First-principles data

SiO2 on Si(001), Si dangling bond (backed by three Si) (charge 0; spin moment 1 μB; 0.8 Å into the Si from the interface; nearest its centre are Si at 0.0 Å, Si at 2.3 Å and Si at 2.3 Å) in a stack
functional: PBEsol on HSE06 geometries
remark: atoms' shifts narrowly missed their lab check; one small model of the interface
initial-state Si 2p XPS shift produced by the defect at a single atomic site 4.0 Å from its center: -0.01 eV
average initial-state O 1s BE shift due to the defect for 2 atoms 4.1 Å from its center: 0.00 eV

Si₃N₄-on-silicon system with (001) substrate orientation, interstitial H (charge -1; 1.0 Å into the Si from the interface; nearest its centre are H at 0.0 Å, Si at 1.5 Å and N at 2.2 Å) in a stack
functional: PBEsol on HSE06 geometries
remark: atoms' shifts narrowly missed their lab check; one small model of the interface
initial-state Si 2p XPS shift produced by the defect at a single atomic site 1.5 Å from its center: -0.26 eV
initial-state N 1s XPS shift produced by the defect at a single atomic site 2.2 Å from its center: 0.20 eV
initial-state Si 2p XPS shift produced by the defect at a single atomic site 2.3 Å from its center: -0.61 eV
initial-state N 1s XPS shift produced by the defect at a single atomic site 2.5 Å from its center: 0.71 eV
initial-state Si 2p XPS shift produced by the defect at a single atomic site 2.6 Å from its center: 0.33 eV
initial-state N 1s XPS shift produced by the defect at a single atomic site 2.8 Å from its center: -0.19 eV

SiO₂/Si₀.₅Ge₀.₅(001) strained to Si, interstitial H (charge 0; spin moment 1 μB; 1.8 Å into the amorphous SiO2 from the interface; nearest its centre are H at 0.0 Å, Si at 1.5 Å and O at 2.5 Å) in a stack
functional: PBEsol on HSE06 geometries
remark: atoms' shifts narrowly missed their lab check; one small model of the interface; the alloy is an ordered stand-in
initial-state Si 2p XPS shift produced by the defect at a single atomic site 1.5 Å from its center: -0.50 eV
change in O 1s binding energy on introducing the defect (initial-state model, single atom, lower in value of 2 kinds of site 2.5 Å from the defect centre): -0.22 eV
defect-induced ΔEB(O 1s) (initial state, averaged over 3 atoms 2.5 Å from the defect center, higher of 2 distinct values there): 0.00 eV
initial-state Si 2p XPS shift produced by the defect at a single atomic site 2.6 Å from its center: 0.09 eV
initial-state Ge 2p XPS shift produced by the defect at a single atomic site 2.7 Å from its center: -0.17 eV
initial-state O 1s XPS shift produced by the defect at a single atomic site 2.7 Å from its center: 0.20 eV

SiO₂ on 4H-SiC(0001) and (000-1), Si dangling bond (backed by three O) with Sb in place of the Si (charge 0; 4.8 Å into the amorphous SiO2 from the interface at the Si face (0001) of 4H-SiC; nearest its centre are Sb at 0.0 Å, O at 1.9 Å and O at 1.9 Å) in a stack
functional: PBEsol on HSE06 geometries
remark: atoms' shifts narrowly missed their lab check; one small model of the interface
initial-state Si 2p XPS shift produced by the defect at a single atomic site 3.1 Å from its center: -0.23 eV
initial-state Si 2p XPS shift produced by the defect at a single atomic site 3.3 Å from its center: -0.23 eV
initial-state O 1s XPS shift produced by the defect at a single atomic site 3.4 Å from its center: 0.15 eV
initial-state O 1s XPS shift produced by the defect at a single atomic site 3.5 Å from its center: 0.10 eV
change in O 1s binding energy on introducing the defect (initial-state model, single atom, lower in value of 2 kinds of site 3.6 Å from the defect centre): -0.17 eV
defect-induced initial-state O 1s binding-energy shift for one atom 3.6 Å from the defect center (higher-valued of 2 site types at that distance): -0.10 eV

SiO2 on Si0.75Ge0.25(001) strained to Si, O vacancy (charge 0; 5.6 Å into the amorphous SiO2 from the interface; nearest its centre are Si at 1.3 Å, Si at 1.3 Å and O at 2.3 Å) in a stack
functional: PBEsol on HSE06 geometries
remark: atoms' shifts narrowly missed their lab check; one small model of the interface; the alloy is an ordered stand-in
average initial-state Si 2p BE shift due to the defect for 2 atoms 1.3 Å from its center: -0.03 eV
average initial-state O 1s BE shift due to the defect for 2 atoms 2.3 Å from its center: 0.14 eV
initial-state O 1s XPS shift produced by the defect at a single atomic site 2.4 Å from its center: 0.10 eV
average initial-state O 1s BE shift due to the defect for 3 atoms 2.5 Å from its center: 0.03 eV
initial-state Si 2p XPS shift produced by the defect at a single atomic site 3.7 Å from its center: 0.16 eV
initial-state O 1s XPS shift produced by the defect at a single atomic site 3.7 Å from its center: 0.05 eV

monoclinic HfO2(001) on amorphous SiO2, O vacancy with added N (charge -1; 0.3 Å into the monoclinic HfO2 from the interface; nearest its centre are N at 0.0 Å, Si at 1.7 Å and Hf at 2.1 Å) in a stack
functional: PBEsol on HSE06 geometries
remark: atoms' shifts narrowly missed their lab check; one small model of the interface
initial-state Si 2p XPS shift produced by the defect at a single atomic site 1.7 Å from its center: -0.94 eV
change in Hf 4f binding energy on introducing the defect (initial-state model, single atom, lower in value of 2 kinds of site 2.1 Å from the defect centre): -0.73 eV
defect-induced initial-state Hf 4f binding-energy shift for one atom 2.1 Å from the defect center (higher-valued of 2 site types at that distance): -0.61 eV
initial-state O 1s XPS shift produced by the defect at a single atomic site 2.6 Å from its center: -0.69 eV
initial-state O 1s XPS shift produced by the defect at a single atomic site 2.7 Å from its center: -0.49 eV
initial-state O 1s XPS shift produced by the defect at a single atomic site 2.8 Å from its center: -0.33 eV

Si₃N₄/GaN stack with interfaces on the polar GaN faces, Si dangling bond (backed by three N) (charge 0; spin moment 1 μB; 5.1 Å into the amorphous Si3N4 from the interface at the N face (000-1) of GaN; nearest its centre are Si at 0.0 Å, N at 1.7 Å and N at 1.7 Å) in a stack
functional: PBEsol on HSE06 geometries
remark: atoms' shifts narrowly missed their lab check; one small model of the interface
initial-state Si 2p XPS shift produced by the defect at a single atomic site 0.0 Å from its center: 0.23 eV
defect-induced initial-state N 1s binding-energy shift averaged over 2 atoms 1.7 Å from the defect center (lower-valued of 2 site types at that distance): 0.07 eV
defect-induced initial-state N 1s binding-energy shift for one atom 1.7 Å from the defect center (higher-valued of 2 site types at that distance): 0.14 eV
average initial-state Si 2p BE shift due to the defect for 2 atoms 2.7 Å from its center: 0.01 eV
initial-state Si 2p XPS shift produced by the defect at a single atomic site 2.8 Å from its center: 0.02 eV
initial-state N 1s XPS shift produced by the defect at a single atomic site 2.9 Å from its center: 0.02 eV

HfSiO4 on Si(001), O vacancy (charge 0; 5.7 Å into the amorphous HfSiO4 from the interface; nearest its centre are Si at 1.2 Å, Si at 1.3 Å and O at 2.2 Å) in a stack
functional: PBEsol on HSE06 geometries
remark: atoms' shifts narrowly missed their lab check; one small model of the interface
initial-state Si 2p XPS shift produced by the defect at a single atomic site 1.2 Å from its center: -0.10 eV
initial-state Si 2p XPS shift produced by the defect at a single atomic site 1.3 Å from its center: -0.09 eV
initial-state O 1s XPS shift produced by the defect at a single atomic site 2.2 Å from its center: 0.21 eV
average initial-state O 1s BE shift due to the defect for 2 atoms 2.4 Å from its center: -0.03 eV
change in O 1s binding energy on introducing the defect (initial-state model, single atom, lower in value of 2 kinds of site 2.5 Å from the defect centre): -0.07 eV
defect-induced initial-state O 1s binding-energy shift for one atom 2.5 Å from the defect center (higher-valued of 2 site types at that distance): -0.01 eV